PET-OMat-S (machine-learned potential) run on ZrCrAu8 (#83) finished: elastic constant C44 = 55.10 GPa, Poisson's ratio (Hill average) = 0.359, longitudinal speed of sound in a polycrystal = 3.202 km/s, transverse speed of sound in a polycrystal = 1.502 km/s, elastic Debye temperature = 192.9 K
PET-MAD-S 1.6 (machine-learned potential) run on K2NaLiTe2 (#115) finished: elastic constant C44 = 10.27 GPa, Poisson's ratio (Hill average) = 0.261, longitudinal speed of sound in a polycrystal = 3.357 km/s, transverse speed of sound in a polycrystal = 1.908 km/s, elastic Debye temperature = 198.3 K
MACE-MPA-0 (machine-learned potential) run on LaRh2Si2P (I4/mmm) finished: elastic constant C44 = 22.51 GPa, Poisson's ratio (Hill average) = 0.317
BEEF-vdW run on CrP2 (#187) finished: elastic constant C44 = 94.03 GPa, Poisson's ratio (Hill average) = 0.264, longitudinal speed of sound in a polycrystal = 7.290 km/s, transverse speed of sound in a polycrystal = 4.127 km/s, elastic Debye temperature = 560.1 K